Computed values

We ran LAK on r²SCAN geometries on a Zn atom (bonded to 4 O; 3.93 Å from the defect) at interstitial H (charge +1; as a hydroxyl; nearest metals Zn at 2.4 Å, Zn at 2.6 Å, Zn at 2.6 Å, In at 2.7 Å and In at 2.8 Å) in amorphous InZnO_x (In/Zn = 1/2) (remark: such values missed their lab check; a learned potential made the glass) and found that its ⁶⁷Zn quadrupolar coupling constant C_Q is 25.6 MHz.